When an O atom (bonded to 1 In, 1 Ga and 1 Zn; to 2 In, 1 Ga and 1 Zn without the defect; 3.72 Å from the defect) at an O vacancy (charge +2; the missing O was bonded to 1 In and 2 Ga; nearest metals Ga at 1.9 Å, Ga at 2.0 Å, In at 2.4 Å, Ga at 3.3 Å and Ga at 3.5 Å) in InGaZnO₄ in a low-density amorphous state at 4.75 g/cm³ is calculated with r²SCAN (remark: such values missed their lab check; a learned potential made the glass), the ¹⁷O quadrupole coupling C_Q (eQV_zz/h) is 4.18 MHz and the quadrupolar asymmetry parameter η_Q is 0.61.
When an O atom (bonded to 2 In, 1 Ga and 1 Zn at 1.93 to 2.31 Å) in a-InGaZnO (In:Ga:Zn = 3:1:2) (defect-free, quenched sample 1) is calculated with r²SCAN with semicore states (remark: such values missed their lab check; a learned potential made the glass; the sign means little, as η is near 1), the ¹⁷O quadrupole coupling C_Q (eQV_zz/h) is 4.47 MHz.
We ran r²SCAN on an O atom (bonded to 2 Ga and 1 Zn; 2.88 Å from the defect) at interstitial H (charge -1; as a hydroxyl; nearest metals Zn at 2.4 Å, Ga at 2.5 Å, Zn at 2.5 Å, Zn at 2.5 Å and Ga at 3.0 Å) in gallium zinc oxide (amorphous, 1 Ga per 2 Zn) (remark: such values missed their lab check; a learned potential made the glass; metals trap two of the electrons, and in HSE06 such forms are almost never as stable as charge +1) and found that its ¹⁷O quadrupole coupling C_Q (eQV_zz/h) is 5.10 MHz and its quadrupolar asymmetry parameter η_Q is 0.80.
We ran HSE06 on r²SCAN geometries on an O atom (bonded to 2 In and 2 Zn; 3.17 Å from the defect) at an O vacancy (charge 0; the missing O was bonded to 2 In and 2 Zn; nearest metals Zn at 1.7 Å, In at 1.7 Å, In at 2.3 Å, Zn at 3.0 Å and Ga at 3.5 Å) in a-InGaZnO (In:Ga:Zn = 1:1:2) (remark: such values missed their lab check; a learned potential made the glass; the structure isn't a minimum in HSE06) and found that its ¹⁷O quadrupole coupling C_Q (eQV_zz/h) is -2.39 MHz.
We ran LAK on r²SCAN geometries on an O atom (bonded to 3 In and 1 Zn; 3.76 Å from the defect) at interstitial H (charge -1; as a hydroxyl; nearest metals Ga at 2.3 Å, Zn at 2.5 Å, Ga at 2.6 Å, In at 2.8 Å and In at 2.8 Å) in amorphous In-Ga-Zn oxide (In:Ga:Zn = 3:2:1) (remark: such values missed their lab check; a learned potential made the glass; metals trap two of the electrons, and in HSE06 such forms are almost never as stable as charge +1; includes a lasting rearrangement of the glass) and found that its ¹⁷O quadrupole coupling C_Q (eQV_zz/h) is 2.83 MHz.
We ran LAK on r²SCAN geometries on an O atom (bonded to 1 In and 2 Ga; 3.91 Å from the defect) at an O vacancy holding two H (charge +2; as one H on metal and a hydroxyl; the missing O was bonded to 4 Ga; nearest metals Ga at 1.8 Å, Ga at 2.0 Å, Ga at 2.2 Å, Ga at 2.2 Å and Ga at 3.3 Å) in indium gallium oxide (amorphous, 1 In per 2 Ga) (remark: such values missed their lab check; a learned potential made the glass) and found that its ¹⁷O quadrupole coupling C_Q (eQV_zz/h) is 4.65 MHz.
We ran HSE06 on r²SCAN geometries on an O atom (bonded to 2 In and 2 Zn; 2.49 Å from the defect) at an O vacancy holding two H (charge 0; as two H on metals; the missing O was bonded to 4 In; nearest metals In at 2.3 Å, In at 2.6 Å, In at 2.6 Å, In at 2.8 Å and Zn at 3.0 Å) in indium zinc oxide (amorphous, 1 In per 2 Zn) (remark: such values missed their lab check; a learned potential made the glass) and found that its ¹⁷O quadrupole coupling C_Q (eQV_zz/h) is 2.95 MHz.
When an O atom (neighbours Ga at 1.90 Å (which has 4 O), Ga at 1.93 Å (4 O), Ga at 1.99 Å (4 O); 2.31 Å from the defect) at an O vacancy holding one H (charge +1; as H on metal; the missing O was bonded to 3 Ga; nearest metals Ga at 1.7 Å, Ga at 2.0 Å, Ga at 2.0 Å, Ga at 2.9 Å and Ga at 3.1 Å) in amorphous Ga₂O₃ is calculated with HSE06 on r²SCAN geometries (remark: such values missed their lab check; a learned potential made the glass; the sign means little, as η is near 1), the ¹⁷O quadrupole coupling C_Q (eQV_zz/h) is 4.37 MHz and the quadrupolar asymmetry parameter η_Q is 0.98.
When an O atom (bonded to 2 Ga and 1 Zn; 2.33 Å from the defect) at interstitial H (charge -1; as H on metal; nearest metals Ga at 1.5 Å, Zn at 2.6 Å, Ga at 3.0 Å, Ga at 3.0 Å and Ga at 3.1 Å) in a-InGaZnO (In:Ga:Zn = 1:3:2) is calculated with HSE06 on r²SCAN geometries (remark: such values missed their lab check; a learned potential made the glass; usually not the lowest form at this charge), the ¹⁷O quadrupole coupling C_Q (eQV_zz/h) is 6.16 MHz.
We ran r²SCAN on an O atom (bonded to 2 In and 1 Ga; 3.58 Å from the defect) at an O vacancy (charge +2; the missing O was bonded to 3 In and 1 Ga; nearest metals In at 2.2 Å, In at 2.4 Å, Ga at 2.6 Å, In at 2.8 Å and In at 3.8 Å) in a-InGaZnO (In:Ga:Zn = 4:1:1) (remark: such values missed their lab check; a learned potential made the glass) and found that its ¹⁷O quadrupole coupling C_Q (eQV_zz/h) is 4.95 MHz and its quadrupolar asymmetry parameter η_Q is 0.46.
When an O atom (bonded to 1 In and 2 Ga at 1.79 to 2.11 Å) in a-InGaZnO (In:Ga:Zn = 2:3:1) (defect-free, quenched sample 2) is calculated with r²SCAN with semicore states (remark: such values missed their lab check; a learned potential made the glass; the sign means little, as η is near 1), the ¹⁷O quadrupole coupling C_Q (eQV_zz/h) is -4.63 MHz.
When an O atom (bonded to 4 Zn at 1.98 to 2.35 Å) in amorphous In-Ga-Zn oxide (In:Ga:Zn = 1:3:6) (defect-free, quenched sample 3) is calculated with HSE06 on r²SCAN geometries (remark: such values missed their lab check; a learned potential made the glass; the sign means little, as η is near 1), the ¹⁷O quadrupole coupling C_Q (eQV_zz/h) is 2.53 MHz.
We ran HSE06 on r²SCAN geometries on an O atom (bonded to 1 In and 4 Zn; 2.95 Å from the defect) at interstitial H (charge -1; as a hydroxyl; nearest metals Zn at 2.3 Å, Zn at 2.3 Å, In at 2.5 Å, Zn at 2.6 Å and Zn at 2.6 Å) in indium zinc oxide (amorphous, 1 In per 5 Zn) (remark: such values missed their lab check; a learned potential made the glass; it may ionize in a larger cell; metals trap two of the electrons, and in HSE06 such forms are almost never as stable as charge +1; includes a lasting rearrangement of the glass; the sign means little, as η is near 1) and found that its ¹⁷O quadrupole coupling C_Q (eQV_zz/h) is 1.60 MHz.
When an O atom (bonded to 3 In and 1 Zn; 3.73 Å from the defect) at interstitial H (charge -1; as H on metal; nearest metals Zn at 1.7 Å, In at 1.7 Å, Zn at 2.5 Å, In at 3.1 Å and In at 3.3 Å) in a-InGaZnO (In:Ga:Zn = 5:1:3) is calculated with HSE06 on r²SCAN geometries (remark: such values missed their lab check; a learned potential made the glass; usually not the lowest form at this charge), the ¹⁷O quadrupole coupling C_Q (eQV_zz/h) is 3.46 MHz.
When an O atom (bonded to 2 Ga and 1 Zn; to 2 Ga without the defect; 2.29 Å from the defect) at an O vacancy holding one H (charge +1; as H on metal; the missing O was bonded to 1 Ga and 3 Zn; nearest metals Zn at 1.7 Å, Zn at 1.8 Å, Zn at 2.6 Å, Ga at 3.2 Å and Ga at 3.2 Å) in gallium zinc oxide (amorphous, 1 Ga per 1 Zn) is calculated with r²SCAN (remark: such values missed their lab check; a learned potential made the glass; includes a lasting rearrangement of the glass), the ¹⁷O quadrupole coupling C_Q (eQV_zz/h) is 5.60 MHz and the quadrupolar asymmetry parameter η_Q is 0.79.
When an O atom (bonded to 2 In, 1 Ga and 1 Zn; 2.64 Å from the defect) at an O vacancy holding one H (charge -1; as H on metal; the missing O was bonded to 2 In and 1 Zn; nearest metals In at 1.6 Å, In at 2.1 Å, In at 2.2 Å, Zn at 2.6 Å and Zn at 3.1 Å) in a-InGaZnO (In:Ga:Zn = 3:1:1) is calculated with HSE06 on r²SCAN geometries (remark: such values missed their lab check; a learned potential made the glass; it may ionize in a larger cell; metals trap two of the electrons, and in HSE06 such forms are almost never as stable as charge +1), the ¹⁷O quadrupole coupling C_Q (eQV_zz/h) is -0.79 MHz.